DFT results

Calculations on the (010) surface of Br6 Li2 U1 (C2/m, monoclinic) (slab thickness = 11.7 Å) with PBEsol (remark: doubtful: the run may have ended in a false, metastable or unconverged electronic or spin state) yield an ionization potential of 4.87 eV.